Computed values

| Crystal | Symmetry | Case | Functional | Remark | Result |
|---|---|---|---|---|---|
| the reaction SiBr2* → SiBr* + Br* on Si-terminated HfSi(210) (axes b < c < a) | - | - | harmonic transition-state theory on RPBE//rev-vdW-DF2 | - | decadic logarithm of the forward rate coefficient in s⁻¹ at 200 °C 11.6; decadic logarithm of the forward rate coefficient in s⁻¹ at 300 °C 11.8; decadic logarithm of the forward rate coefficient in s⁻¹ at 400 °C 11.9; log10 k_b (s⁻¹ per site, unit coverages) at 300 °C 8.8; log₁₀ of the surface reaction probability per collision from the gas phase at 300 °C 0.0 |
| Ti diffusion along the coincidence interface of Cu(111) with bcc Ta(110) | - | matched at 14:10 surface cells, rotated by 10.2°, Ta strained by 3.1% and -2.7% | DFT-PBEsol | the same calculation in r2SCAN missed its lab check; an idealized interface | E_a along [-101], with any defect formation energy included 1.64 eV; E_a along [1-21], with any defect formation energy included 1.64 eV; minimum activation energy over directions, referenced to bulk diffusion -0.33 eV; Q_gb − Q_v + E_seg (minimum over directions, E_seg < 0 for segregation) -0.63 eV |
| reaction Ru(Me-amd)2(CO)* → Ru(Me-amd)(CO)* + Me-amd* on Al/Ru-terminated RuAl(110) | - | Me-amd: N,N'-dimethylacetamidinate | rev-vdW-DF2 | this method missed its lab check | activation barrier relative to the adsorbed reactant 0.63 eV |
| reaction Ni(CH2CHCH2)2* → Ni(CH2CHCH2)(CH2CCH2)* + H* on Ni-terminated δ-Ni2Si(100) (axes b < a < c) precovered with 13.4 Si per nm² | - | supercell area of 1.05 nm² | harmonic transition-state theory on optB88-vdW//rev-vdW-DF2 | the same calculation in rev-vdW-DF2 missed its lab check on clean surfaces' barriers; the surface itself rearranges; the barrier may be far too high, as the path may not begin at the reactant's lowest pose; DFT didn't follow the whole path; may be too fast, as any rise to the separated fragments isn't counted | decadic logarithm of the forward rate coefficient in s⁻¹ at 200 °C -1.7; decadic logarithm of the forward rate coefficient in s⁻¹ at 300 °C 0.7; decadic logarithm of the forward rate coefficient in s⁻¹ at 400 °C 2.4 |
| clean (10-10) facet of AlN | - | ordered monolayer of the carboxylic acid C9H18O2 (R-COOH → RCOO* + H*, R = octyl, H* on a surface anion), 2.59 molecules/nm², 2 per cell | rev-vdW-DF2 | this kind of calculation missed its lab check; such tilts were far too large | average inclination of the tails to the substrate normal 64 ° |
| HfO2/SiO2/Si0.75Ge0.25(001) (channel strained to Si) | - | Si atom (bonded to 1 H at 1.47 Å, 2 Si at 2.34 to 2.35 Å and 1 Ge at 2.38 Å; bonded to the added H; 4.6 Å into the Si0.75Ge0.25 from the Si0.75Ge0.25/SiO2 interface at the channel's upper face) at a Si vacancy with added 4 H (charge 0; 3.0 Å into the Si0.75Ge0.25 from the Si0.75Ge0.25/SiO2 interface at the channel's upper face) in a stack | r2SCAN ΔSCF on HSE06 geometries | atoms' shifts narrowly missed their lab check; one small model of the interface; the alloy is an ordered stand-in; the frozen core made Si's shifts 12% too large in test molecules | Si 2p core-level shift relative to the same atom in the defect-free structure -0.14 eV |
| sapphire (aluminium oxide) | - | hydrogen in an interstitial position neighboring a zirconium dopant on an aluminum site, charge -1, spin 1/2, about C1 symmetry, nucleus: Al with 6 O at 1.83 to 1.98 Å, 3.66 Å from the atom with the most spin | r2SCAN on HSE06 geometries | the isotropic part lacks core polarization | ²⁷Al isotropic hyperfine coupling constant 11.0 MHz; ²⁷Al anisotropic hyperfine constant b (A∥ = a + 2b) 0.64 MHz |
| elementary step RhO(cod)(ads) → Rh(cod)(ads) + O(ads) on Rh(100) | - | cod: 1,5-cyclooctadiene | optB88-vdW//rev-vdW-DF2 | the same calculation in rev-vdW-DF2 missed its lab check; the saddle has no imaginary mode on a rigid slab | activation barrier relative to the adsorbed reactant 0.15 eV |
| tantalum mononitride | P-62m | ε structure, uniaxial tensile stress in the [0001] direction | DFT-r2SCAN | this method missed its lab check; in r2SCAN an instability sets in before the peak | ideal tensile strength (first maximum of the true stress) 79.5 GPa; ideal strength to Young's modulus ratio 0.129 |
| the aqueous oxidation of the Si-H bond of Si(OSiH3)2(SiH3)-H (a cluster model of silicon's native oxide) by H2O2 with HF | - | 3 further explicit waters, etchant at 1 mol/L, its parts already together, multistep oxidation | PBE0-D3(BJ)/SMD//B3LYP-D4 | this method missed its lab check | G(reactant complex) − G(separated reactants) at 25 °C 30.5 kJ/mol; Gibbs free energy change for forming the intermediate adduct from the separated reactants at 25 °C 69.8 kJ/mol; Gibbs free energy of TS2 (H–O formation, Si–H and O–O cleavage, H transfer) relative to the separated reactants at 25 °C 111.7 kJ/mol; ΔG of the product complex vs. separated reactants (25 °C) -434.8 kJ/mol |
| otherwise H-covered Si(110) | - | band of the Ge-Si stretch of SiH3 bonded to Ge (one mode per cell) at the reacting site after the step Si2H6(g) → SiH3* + SiH3* (at two bonded surface atoms (bare Si and bare Ge)), 1.3 nm² cell | DFT-PBEsol | the product may have lower forms | average length of the stretching bonds 2.394 Å |
| a-SiO2 with 4.1 surface OH sites per nm² | - | band of the symmetric C-H stretch of CH3 bonded to C (mixed with the symmetric C-H stretch of CH2 bonded to two C; one mode per cell) at the reacting site before the step O-H* + O-Si(nPr)Cl2* → (O)2Si(nPr)Cl* + HCl (earlier: Si(nPr)Cl3 binds at O-H and loses Cl as HCl), 1.5 nm² surface cell | DFT-PBEsol | not checked against measurements; one small patch, and a learned potential made the glass; rough, from few k-points | sum of the two in-plane components of the infrared intensity per cell 32 km/mol |
| α-TeO2 | P41212 | Ag on Te's site, in the growth that favours it most, with chemical potentials relative to the elements of 0 eV for Ag and -0.97 eV for Te | r2SCAN with HSE06 band edges | not checked against measurements | defect formation energy of the +1 charge state for E_F at the valence band edge 2.15 eV; defect formation energy of the 0 charge state for E_F at the valence band edge 3.56 eV; defect formation energy of the -1 charge state for E_F at the valence band edge 4.56 eV; defect formation energy of the -2 charge state for E_F at the valence band edge 6.06 eV; defect formation energy of the -3 charge state for E_F at the valence band edge 8.19 eV; E_form (E_F at midgap) 1.89 eV |
| Ca and Ti co-doped wurtzite GaN (8.33% and 8.33% of cation sites, respectively) | - | (0001) layer biaxially strained by 0%, one Ga40Ca4Ti4N48 quasirandom cell, no configurational averaging | DFT (LDA) | not checked against measurements | electromechanical coupling coefficient k_t² 3.8 % |
| the second transition state in the aqueous oxidation of the Si-Ge bond of SiH(GeH3)(OH)-GeH3 (a cluster model of SiGe) by H2O2 with NH3 | - | 3 further explicit waters, etchant at 1 mol/L, its parts already together, multistep oxidation; at this point: Ge-O forms, Si-Ge breaks, O-O breaks and H transfer | ωB97M-V/SMD//B3LYP-D4 | - | Wiberg bond index (WBI) for the Si-Ge bond to the departing group 0.63; IAO partial charge of the central Si 0.98 e; partial charge on the leaving germanium from intrinsic atomic orbital analysis 0.08 e |
| aluminum antimonide | F-43m | (111) CTB, rotational twin, periodic images 36 Å apart | TASK on r2SCAN geometries | not checked against measurements; a shift away from the gap comes only from the repetition | theoretical bandgap narrowing -0.012 eV; valence-band offset relative to the perfect crystal (positive when the edge is higher) 0.012 eV; conduction band minimum relative to that of the pristine bulk 0.024 eV |